First-principles data

DFT-r2SCAN gives HgCd$_{3}$O$_{4}$ (space group Pmn2$_{1}$) a formation enthalpy of -0.94 eV/atom.